First-principles data

GdOBr (P4/nmm, tetragonal) | HSE06 | calculated smallest direct gap 5.56 eV | calculated E_gap with SO coupling 5.40 eV